{"compound": "borophosphosilicate glass with three B and two P to 14 Si (modelled as Si28B6P4O75)", "system": "reaction B-O + H2 → B-H + H-O of one molecule with one B-O bond, at one 1.36 Å bond picked for a low product, with the attacked B bonded to 3 O, and the leaving O to 1 B and 1 Si at an angle of 149° to the bond", "method": "rev-vdW-DF2 on r2SCAN+rVV10 geometries", "remark": "the same calculation in r2SCAN+rVV10 missed its lab check on reaction energies; the glass is a bond-switching model; other bonds change too", "ΔE_rxn (vs. free molecule + empty glass, negative = favourable) [eV]": 0.42}
{"compound": "Mo(110), with half a layer of O in threefold hollows (2×1)", "system": "O atom (bonded to 2 H, and to Mo of the surface) of intact adsorbed H2O, coverage 0.89 per nm²", "method": "r2SCAN ΔSCF on r2SCAN+rVV10 geometries", "remark": "not checked against measurements", "O 1s binding energy shift relative to O bonded to 2 H in gas-phase H2O, with the work function of the adsorbate-free surface added [eV]": -0.86, "initial-state (IS) shift of the O 1s core-electron binding energy from that of O attached to 2 H in gaseous H2O, corrected by adding the adsorbate-free surface's work function [eV]": 2.68, "final-state (FS) term of the O 1s CLS (ref. O bound to 2 H in H2O gas, adsorbate-free surface WF added) [eV]": -3.54}